Computed values

With transition-state theory on rev-vdW-DF2//r²SCAN+rVV10 (no better than guessing on published processes), we obtain for the initial uptake of bis(ethylcyclopentadienyl)ruthenium after the inhibitor aniline (100 Pa; a full layer wherever it stays) on bare WC(0001), ending in W versus methylated amorphous SiO2 (a model of SiOCH), with 2.8 Si-CH3 and 1.4 OH per nm² (precursor partial pressure 10 Pa) (remark: this method missed its lab check on sticking probabilities; first steps on ideal surfaces, not a film's selectivity; one patch of a glass that a learned potential made; the limits are for a further step that takes 1 s or no time; the slab may have a lower form; this approach missed its lab check on selectivity; uptake on SiOCH is rough; uptake on WC(0001) may be too high) a lower limit of log10 of the uptake rate on WC(0001) over that on SiOCH at 150 °C of 8.4 and a log10 of the WC(0001)/SiOCH uptake rate ratio, upper limit, at 150 °C of 11.3.